TASK predicts that O3-NaCoO2 (R-3m) (+3% uniaxial strain along [1-100]) (remark: doubtful: the result may have an error that comes from the set-up or the analysis) has an electron effective mass of 1.59 electron masses.
PBEsol gives In2ScGa2AlN6 (Cm) (+0.5% uniaxial strain along [001]) an electron effective mass of 0.20 electron masses.